Simulation summary

three-step thermal ALD of NiSi on nickel/silicon-terminated NiSi(111) with Ni(acac)2, SiCl4 and H2 pulsed in that order, doses: 10 Pa for 2 s then 100 Pa for 10 s then 100 Pa for 10 s, with 5 s purges, acac: acetylacetonate by a mean-field microkinetic model on optB88-vdW//rev-vdW-DF2 (worse than guessing on published processes) (remark: this model missed its lab check; growth from the precursor alone may be false; the model has no sink for the precursor's carbon, so any that stays limits growth; saturation is unsure, as dense layers rebuild the surface; no growth of NiSi, with solid SiO2 favoured; that may be false, as this functional puts deposition too far uphill) → net Ni loading per cycle at T = 100 °C 0.00 atoms/nm², net Si loading per cycle at T = 100 °C 0.00 atoms/nm²
thermal ALD of Ni2Si on Ni-terminated δ-Ni2Si(100) (axes b < a < c) from NiCp(NO), then SiH4, doses: 10 Pa for 2 s then 100 Pa for 10 s, with 5 s purges by a mean-field microkinetic model on RPBE//rev-vdW-DF2 (worse than guessing on published processes) (remark: this model missed its lab check; the precursor already loosens a ligand as it lands; the model has no sink for the precursor's carbon, so any that stays limits growth; saturation is unsure, as dense layers rebuild the surface; no growth of Ni2Si, with solid C favoured; that may be false, as this functional puts deposition too far uphill) → net Ni loading per cycle at T = 300 °C 0.00 atoms/nm², net Si loading per cycle at T = 300 °C 0.00 atoms/nm²
thermal ALD cycle Ni(CO)4 → purge → SiH3Cl → purge for NiSi2 on the Si-terminated (111) surface of NiSi2, doses: 10 Pa for 2 s then 100 Pa for 10 s, with 5 s purges by a mean-field microkinetic model on optB88-vdW//rev-vdW-DF2 (worse than guessing on published processes) (remark: this model missed its lab check; growth from the precursor alone may be false; the model has no sink for the precursor's carbon, so any that stays limits growth; some by-products' volatility is assumed; saturation is unsure, as dense layers rebuild the surface; no growth of NiSi2; that may be false, as this functional puts deposition too far uphill; not yet steady) → net Ni loading per cycle at T = 200 °C 0.13 atoms/nm², net Si loading per cycle at T = 200 °C 0.013 atoms/nm²